According to r2SCAN on r2SCAN+rVV10 geometries, a surface Co atom (bonded to 9 Co, and to Cl and Al of the adsorbate; level with the adsorbate-free surface's top heavy atom) beside intact adsorbed AlMe2Cl on bare Co(0001) (coverage 1.19 per nm²) (remark: partly dissociated, with a bond stretched by over 18%; at best metastable, as a reacted form is lower) has a Bader charge of Co (ground state) of -0.08 e, a Bader charge of Co (with the core hole, counting its charge) of -0.13 e, a local spin moment of Co (ground state) of 1.73 μB and a local spin moment of Co (with the core hole) of 0.45 μB.